DFT results

The (100) surface of Ag2InGaSe2Te2 (space group C2) (15.6 Å film) was studied in PBEsol (remark: doubtful: the gap is so narrow that the bands may be crossed or inverted), where its calculated band gap equals 0.13 eV. Within r2SCAN, the (10-11) surface of La<sub>2</sub>AuAl<sub>6</sub>Ge<sub>4</sub> (lanthanum gold aluminum germanide) (space group R-3m) (3.7 Å film) is found to have a density of electronic states g(E) within roughly 0.2 eV on either side of the Fermi level of 0.442 states/eV per atom. The (001) surface of RhSbS (space group P2<sub>1</sub>3) (12.0 Å film) was studied in sX-LDA, where its calculated band gap equals 0.58 eV. Within HSE06, the (10-11) surface of sodium manganese trichloride (NaMnCl<sub>3</sub>) (space group R-3) (10.8 Å film) (remark: doubtful: the result may have an error that comes from the set-up or the analysis) is found to have a largest atomic spin magnetic moment of 4.609 μ_B.